First-principles data

We ran rigid-ion Morse (force field) on SnTiBa2O6 [P4/mmm] (biaxial ε∥ = +0.5%, (001) plane) and found that its elastic strain energy is 0.521 meV atom⁻¹ and its direction-averaged in-plane stress σip (positive for tension) is 1.237 GPa. We ran optB88-vdW on SnVTe4 [P3m1] (FM spin arrangement) and found that its DOS near EF (about ±0.4 eV) is 0.776 states/eV per atom, its spin polarization around the Fermi energy is 44.86 % and its maximum local spin moment is 1.614 μ_B. When NbRuN2 [P-6] (at 4.5 GPa) is calculated with PET-OMat-S (machine-learned potential), the volume is 11.1 Å³ per atom. When CsCl-type SiRu is calculated with PET-OMAD-S (machine-learned potential), the volume is 12.3 Å³ per atom. When YScInN3 [I4mm] is calculated with PBE (remark: doubtful), the electron effective mass is 0.30 mₑ. We ran r2SCAN on ordered In0.5Al0.5Sb [R3m] and found that its calculated Eg (direct) is 0.845 eV. When ordered Mg0.5Cd0.25Zn0.25O [P4/mmm] (biaxial ε∥ = +2%, (110) plane) is calculated with PBEsol, the volume is 10.9 Å³ per atom. When ErNi6Si6 [P6/mmm] is calculated with PBE, the a-axis lattice constant is 4.980 angstrom and the c-axis lattice parameter is 7.656 angstrom.